Simulation summary

- CCuGe (space group C2): r²SCAN E_form 0.1 eV per atom
- MoN3Sc2 (space group P63/mmc): the RPA on formation and cohesion (on r2SCAN's orbitals) random-phase-approximation (RPA) formation energy -1.43 eV per atom, RPA atomization energy per atom 6.18 eV per atom
- LiTcO4 (lithium pertechnetate) (space group Cmcm): HSE06 calculated bandgap 4.5 eV
- Mg3O20Si5V7 (space group C2/m): r2SCAN+U ρ 4.30 g/cm³, decomposition energy ΔE_d (compound minus competing phases) 21 meV/atom
- MnO3 (space group Pm-3m): r²SCAN volume 11 Å3/atom
- MgNb2Si (space group Cmcm): r²SCAN volume 18 Å3/atom
- NbNi3O6 (space group P-1): r2SCAN+U largest local moment 1.66 μ_B, μ_0M_s 0.00 T, min(E_non-FM) − E_FM -52 meV per magnetic atom
- MnNiZr (space group Amm2): r²SCAN ρ 7.45 g/cm³, decomposition energy ΔE_d (compound minus competing phases) 29 meV/atom, cohesive energy E_c 4.82 eV per atom, density of states at the Fermi energy 0.61 per eV per atom